DFT results

Hf3N (hafnium nitride) (R-3c, rhombohedral) | r²SCAN | calculated band gap 0.00 eV
niobium carbide (P-6m2, hexagonal) | SCAN | calculated band gap 0.00 eV; vs observed: NbC (NaCl type, Fm-3m): band gap 0 eV (a metal, no gap)
Y2RuZnC (yttrium ruthenium zinc carbide) (P4/mmm, tetragonal) | r2SCAN+SOC | calculated band gap 0.00 eV
ordered MoSSe0.5Te0.5 (P3m1, trigonal) | rev-vdW-DF2 | calculated band gap 0.52 eV
Cu10AlIn (P-62m), 2 + 2 superlattice | GGA-PBEsol | calculated band gap 0.00 eV
Ti2In intermetallic (Cmcm, orthorhombic) | HSE06 | calculated band gap 0.00 eV
InSb2Se, sheet, two layers, parallel, Sb over Sb | HSE06+D3(BJ) | calculated band gap 0.00 eV
In8BiSb (indium bismuth antimonide) (P-3m1, trigonal), 1 + 1 superlattice | vdW-DF3-opt2 | calculated band gap 0.00 eV
SrPt2GeSi (P4/nmm) | HSE06 | calculated band gap 0.00 eV
Zr8Rh2FeNi (P422), 1 + 1 superlattice | HSE06 | calculated band gap 0.00 eV
TiSeS (P-4m2, tetragonal), 2 + 2 superlattice | GGA-PBEsol | calculated band gap 0.00 eV
CrWMn2O8 (chromium tungsten manganese oxide) (Amm2, orthorhombic), 1 + 1 superlattice | GGA-PBEsol (remark: doubtful: the gap is so narrow that the bands may be crossed or inverted) | calculated band gap 0.05 eV
Sc2Os3Co intermetallic (R-3m, rhombohedral) | r²SCAN | calculated band gap 0.00 eV
TiNi2SiGe (I4mm, tetragonal), 1 + 1 superlattice | HSE06 | calculated band gap 0.00 eV
AuAlS2 (gold aluminum sulfide) (P3m1, trigonal) | HSE06 | calculated band gap 2.19 eV
Rb2Zn2AsP (P-6m2), 1 + 1 superlattice | HSE06 | calculated band gap 1.08 eV